Computed values

Calculations on a Sb<sub>Zn</sub> center in ZnO (zinc oxide) (q = +1) with HSE06 (partly with r2SCAN force constants) + T-matrix (remark: not checked against measurements; the defect's scattering is probably a little low; a charged defect's resonance can depend on the cell's size) yield a lowest resonant phonon-scattering frequency, sharp or broad, from the scattering phase shifts of 1.6 THz.

Calculations on a N<sub>C</sub> center in diamond (carbon) (charge state q = 0, spin S = 1/2) with PBEsol (partly with r2SCAN force constants) + T-matrix (remark: not checked against measurements; leaves out scattering by the defect's spin or reorientation; from a small supercell, whose images affect the defect strongly) yield a lowest resonant phonon-scattering frequency, sharp or broad, from the scattering phase shifts of 25 THz.

Calculations on Mg on In's site in ZnInGaO4 (R3m) (ordered model, charge -1) with PBEsol (partly with r2SCAN force constants) + T-matrix (remark: not checked against measurements; the defect's scattering is probably a little low; a charged defect's resonance can depend on the cell's size; the real, disordered material conducts heat much less well) yield a lowest resonant phonon-scattering frequency, sharp or broad, from the scattering phase shifts of 3.9 THz.

Calculations on substitutional vanadium in Si (silicon) (q = -1, 2 unpaired spins) with PBEsol (partly with r2SCAN force constants) + T-matrix (remark: not checked against measurements; leaves out scattering by the defect's spin or reorientation; from a small supercell, whose images affect the defect strongly) yield a lowest resonant phonon-scattering frequency, sharp or broad, from the scattering phase shifts of 2.6 THz.

With HSE06 (partly with r2SCAN force constants) + T-matrix, we obtain for a Hf<sub>Sn</sub> center in rutile tin dioxide (neutral charge state) (remark: not checked against measurements) a lowest resonant phonon-scattering frequency, sharp or broad, from the scattering phase shifts of 2.7 THz.

Calculations on a Sn<sub>As</sub> center in InAs (indium arsenide) (q = -1) with PBEsol (partly with r2SCAN force constants) + T-matrix (remark: not checked against measurements; the defect's scattering is probably a little low; a charged defect's resonance can depend on the cell's size; the host's gap nearly or wholly closes in this functional) yield a lowest resonant phonon-scattering frequency, sharp or broad, from the scattering phase shifts of 1.3 THz.

With r2SCAN + T-matrix, we obtain for an In<sub>C</sub> center in 4H-silicon carbide (polytype: 4H, site: C (hexagonal), charge: -1 e) (remark: not checked against measurements; the defect's scattering is probably a little low; a charged defect's resonance can depend on the cell's size) a lowest resonant phonon-scattering frequency, sharp or broad, from the scattering phase shifts of 3.8 THz.

With HSE06 (partly with r2SCAN force constants) + T-matrix, we obtain for a Co<sub>B</sub> center in zincblende boron phosphide (F-43m) (q = +1, 1 unpaired spin) (remark: not checked against measurements; leaves out scattering by the defect's spin or reorientation; rough, as its spin state depends on the k-points) a lowest resonant phonon-scattering frequency, sharp or broad, from the scattering phase shifts of 3.2 THz.

Calculations on a P<sub>N</sub> center in β-silicon nitride (6h N site, +1 charge state, 1 unpaired electron spin) with r2SCAN + T-matrix (remark: not checked against measurements; the defect's scattering is probably a little low; a charged defect's resonance can depend on the cell's size; leaves out scattering by the defect's spin or reorientation; this method makes the pure crystal's conductivity far too high) yield a lowest resonant phonon-scattering frequency, sharp or broad, from the scattering phase shifts of 3.0 THz.

With PBEsol (partly with r2SCAN force constants) + T-matrix, we obtain for interstitial Ni in zinc-blende InP (F-43m) (charge +1, 1 unpaired electron) (remark: not checked against measurements; the defect's scattering is probably a little low; a charged defect's resonance can depend on the cell's size; leaves out scattering by the defect's spin or reorientation; from a small supercell, whose images affect the defect strongly; sensitive to a small gap between the defect's levels) a lowest resonant phonon-scattering frequency, sharp or broad, from the scattering phase shifts of 1.4 THz.

Calculations on a H<sub>O</sub> center in corundum (alumina) (charge state -1, H relaxed off-center, resembling an interstitial–vacancy pair) with PBEsol (partly with r2SCAN force constants) + T-matrix (remark: not checked against measurements; the defect's scattering is probably a little low; a charged defect's resonance can depend on the cell's size) yield a lowest resonant phonon-scattering frequency, sharp or broad, from the scattering phase shifts of 3.7 THz.

With HSE06 (partly with r2SCAN force constants) + T-matrix, we obtain for a Na<sub>Hf</sub> center in monoclinic hafnium oxide (P2<sub>1</sub>/c) (q = -3) (remark: not checked against measurements; the defect's scattering is probably a little low; a charged defect's resonance can depend on the cell's size; the host's anharmonic force constants fit less well than usual) a lowest resonant phonon-scattering frequency, sharp or broad, from the scattering phase shifts of 4.3 THz.

Calculations on a B<sub>i</sub> center in AlN (aluminum nitride) (q = +1) with PBEsol (partly with r2SCAN force constants) + T-matrix (remark: not checked against measurements; the defect's scattering is probably a little low; a charged defect's resonance can depend on the cell's size) yield a lowest resonant phonon-scattering frequency, sharp or broad, from the scattering phase shifts of 5.0 THz.

With HSE06 (partly with r2SCAN force constants) + T-matrix, we obtain for a Nb<sub>Ge</sub> center in Ge (germanium) (uncharged, 1 unpaired e⁻, niobium relaxed to a quasi-interstitial position beside the vacated site) (remark: not checked against measurements; leaves out scattering by the defect's spin or reorientation; rough, as its electronic state depends on the k-points) a lowest resonant phonon-scattering frequency, sharp or broad, from the scattering phase shifts of 1.8 THz.

Calculations on a B<sub>As</sub> center in AlAs (aluminum arsenide) (q = -2) with HSE06 (partly with r2SCAN force constants) + T-matrix (remark: not checked against measurements; the defect's scattering is probably a little low; a charged defect's resonance can depend on the cell's size) yield a lowest resonant phonon-scattering frequency, sharp or broad, from the scattering phase shifts of 4.5 THz.

Calculations on a Cu<sub>Mg</sub> center in MgO (magnesium oxide) (q = -1) with PBEsol (partly with r2SCAN force constants) + T-matrix (remark: not checked against measurements; the defect's scattering is probably a little low; a charged defect's resonance can depend on the cell's size) yield a lowest resonant phonon-scattering frequency, sharp or broad, from the scattering phase shifts of 2.8 THz.

With r2SCAN + T-matrix, we obtain for a Pt<sub>Ga</sub> center in GaN (gallium nitride) (neutral charge state, spin magnetic moment 3 μ<sub>B</sub>) (remark: not checked against measurements; leaves out scattering by the defect's spin or reorientation) a lowest resonant phonon-scattering frequency, sharp or broad, from the scattering phase shifts of 2.1 THz.

Calculations on a Cu<sub>Ga</sub> center in monoclinic gallium oxide (octahedral Ga site, neutral charge state with 2 unpaired electrons) with r2SCAN + T-matrix (remark: not checked against measurements; leaves out scattering by the defect's spin or reorientation) yield a lowest resonant phonon-scattering frequency, sharp or broad, from the scattering phase shifts of 5.1 THz.

Calculations on an Al<sub>Zn</sub> center in ZnSe (zinc selenide) (q = +1) with HSE06 (partly with r2SCAN force constants) + T-matrix (remark: not checked against measurements; the defect's scattering is probably a little low; a charged defect's resonance can depend on the cell's size) yield a lowest resonant phonon-scattering frequency, sharp or broad, from the scattering phase shifts of 3.0 THz.

Calculations on a Na<sub>i</sub> center in cubic boron arsenide (F-43m) (q = +1) with HSE06 (partly with r2SCAN force constants) + T-matrix (remark: not checked against measurements) yield a lowest resonant phonon-scattering frequency, sharp or broad, from the scattering phase shifts of 8.1 THz.

With PBEsol (partly with r2SCAN force constants) + T-matrix, we obtain for a vanadium-for-Si substitution in zincblende Ge<sub>0.5</sub>Si<sub>0.5</sub> (F-43m) (ordered configuration, -1 charge state, 2 unpaired spins) (remark: not checked against measurements; leaves out scattering by the defect's spin or reorientation; from a small supercell, whose images affect the defect strongly; the real, disordered material conducts heat much less well) a lowest resonant phonon-scattering frequency, sharp or broad, from the scattering phase shifts of 2.1 THz.

Calculations on K on In's site in bixbyite In2O3 (Ia-3) (S6-symmetric In site, charge -2) with HSE06 (partly with r2SCAN force constants) + T-matrix (remark: not checked against measurements; the defect's scattering is probably a little low; a charged defect's resonance can depend on the cell's size) yield a lowest resonant phonon-scattering frequency, sharp or broad, from the scattering phase shifts of 2.4 THz.

Calculations on Be on Ga's site in zinc-blende GaAs (F-43m) (charge -1) with PBEsol (partly with r2SCAN force constants) + T-matrix (remark: not checked against measurements; the defect's scattering is probably a little low; a charged defect's resonance can depend on the cell's size) yield a lowest resonant phonon-scattering frequency, sharp or broad, from the scattering phase shifts of 3.3 THz.